When Hg3SbO2F6 (R-3m, No. 166) is calculated with r2SCAN+rVV10, the magnetization M is 0.00 μ_B/atom.

We ran r2SCAN+rVV10 on sodium titanium sulfide (Na4TiS4) (Pnma, No. 62) and found that its magnetization M is 0.00 μ_B/atom.

We ran r²SCAN on calcium yttrium nickel arsenide (CaYNi2As2) (P63/mmc, No. 194) and found that its magnetization M is 0.00 μ_B/atom.

We ran r²SCAN on Y4CS3 (I4/mmm, No. 139) and found that its magnetization M is 0.00 μ_B/atom.